formula	symmetry	case	functional	remark	result
4H-carborundum	-	complex of fluorine at an interstitial site and a scandium substitutional on silicon (F$_\text{i}$–Sc$_\text{Si}$), 4H polytype, charge -1, spin 1/2, on the quasi-cubic site of Si, about C1 symmetry, nucleus: C with 4 Si at 1.87 to 1.90 Å, 2.69 Å from the atom with the most spin	r²SCAN on HSE06 geometries	this charge is never the stable one	net spin within the atom's Voronoi cell 0.085 electrons
HfSiO4	I41/amd	Zn on Hf's site, charge -1, spin 1/2, about Cs symmetry, nucleus: Hf with 8 O at 2.08 to 2.30 Å, 2.16 Å from the atom with the most spin	DD-PBE0 on HSE06 geometries	this charge is never the stable one	net spin within the atom's Voronoi cell -0.010 electrons
monoclinic hafnium(IV) oxide	P2$_1$/c, no. 14	complex of a scandium substitutional on hafnium and a nitrogen substitutional on oxygen (ScHf–NO), charge -1, spin 1/2, on the O site with 4 Hf at a mean 2.20 Å, about C1 symmetry, nucleus: Hf with 6 O at 2.03 to 2.29 Å and 1 N at 2.13 Å, 2.13 Å from the atom with the most spin	HSE06 hybrid DFT	this charge is never the stable one	net spin within the atom's Voronoi cell -0.005 electrons; d contribution to the site's PAW-sphere spin magnetisation -0.005 electrons
theta-aluminum(III) oxide	-	complex of a fluorine substitutional on oxygen and a fluorine substitutional on oxygen (FO–FO), charge +1, spin 1/2, on the O site with 3 Al at a mean 1.83 Å and the O site with 3 Al at a mean 1.79 Å, about C1 symmetry, nucleus: F with 3 Al at 1.84 to 1.98 Å, part of the defect, 1.9 Å from the atom with the most spin	r²SCAN on HSE06 geometries	this charge is never the stable one	net spin within the atom's Voronoi cell 0.107 electrons
monoclinic zirconium(IV) oxide	P2$_1$/c, no. 14	complex of a vacant oxygen site and a magnesium substitutional on zirconium (VO–MgZr), charge +1, spin 1/2, on the O site with 3 Zr at a mean 2.09 Å, about C1 symmetry, nucleus: Zr with 7 O at 2.09 to 2.34 Å, 3.9 Å from the atom with the most spin	r²SCAN on HSE06 geometries	this charge is never the stable one	net spin within the atom's Voronoi cell -0.002 electrons
tetragonal rutile tin(IV) oxide	-	technetium substitutional on tin (TcSn), charge +2, spin 1/2, about D2h symmetry, nucleus: Tc with 6 O at 1.89 to 1.93 Å, part of the defect and with the most spin	HSE06 hybrid DFT	-	net spin within the atom's Voronoi cell 0.844 electrons; l = 0 projected spin population in the atom's PAW sphere 0.005 electrons; local p-channel spin population (PAW-sphere projection) 0.004 electrons; d contribution to the site's PAW-sphere spin magnetisation 0.821 electrons; atomic f spin population ρ$_f$ (PAW sphere) 0.001 electrons
elemental silicon-I	-	complex of cobalt at an interstitial site and substitutional tin (Co$_\text{i}$–Sn$_\text{Si}$), charge +1, spin 1, about C2v symmetry, nucleus: Si with 4 Si at 2.35 to 2.39 Å and 1 Co at 2.76 Å, 2.76 Å from the atom with the most spin, mean of 4 alike	PBEsol on HSE06 geometries	-	net spin within the atom's Voronoi cell 0.013 electrons
anatase titanium(IV) oxide	I4$_1$/amd, no. 141	nickel substitutional on titanium (NiTi), charge -1, spin 1/2, about D2d symmetry, nucleus: Ti with 6 O at 1.93 to 2.03 Å, 2.99 Å from the atom with the most spin, mean of 4 alike	PBEsol on HSE06 geometries	-	net spin within the atom's Voronoi cell 0.003 electrons